1. NbIr (110) on top of Ni<sub>2</sub>B (101): r2SCAN+rVV10 ideal work of separation 5.05 J m⁻², minimum interfacial distance 2.12 Å, work function difference (NbIr minus Ni<sub>2</sub>B) -0.32 eV
2. MgGeP<sub>2</sub> (100) on top of BaPbO<sub>3</sub> (011): r2SCAN+rVV10 ideal work of separation 3.15 J m⁻², minimum interfacial distance 1.54 Å, dipole-induced potential shift at the interface -0.85 eV
3. Co<sub>2</sub>B (110) on top of Fe (111): r2SCAN+rVV10 ideal work of separation 6.38 J m⁻², minimum interfacial distance 2.28 Å, work function difference (Co<sub>2</sub>B minus Fe) 1.34 eV
4. SrMg (100) on top of NiSi (111): r2SCAN+rVV10 ideal work of separation 2.59 J m⁻², minimum interfacial distance 2.47 Å, work function difference (SrMg minus NiSi) -1.42 eV
5. PtGe (001) on top of SrTiN<sub>2</sub> (001): r2SCAN+rVV10 (remark: this method failed a lab check: work of separation) ideal work of separation 1.56 J m⁻²
6. Bi<sub>2</sub>OS<sub>2</sub> (001) on top of t-ZrO<sub>2</sub> (001): r2SCAN+rVV10 ideal work of separation 0.39 J m⁻², minimum interfacial distance 2.75 Å, dipole-induced potential shift at the interface -0.26 eV
7. K (110) on Al-terminated Ti<sub>2</sub>AlN (0001) (211 MAX type): r2SCAN+rVV10 ideal work of separation 0.74 J m⁻², work of adhesion (capped at twice the metal surface energy) 0.26 J m⁻², angle of contact 0 degrees, equilibrium interfacial distance d<sub>0</sub> 3.12 Å
8. Fm-3m Rb2S(110) on I4/mmm BaO2(001): r2SCAN+rVV10 ideal work of separation 0.43 J m⁻², minimum interfacial distance 2.66 Å, dipole-induced potential shift at the interface -0.29 eV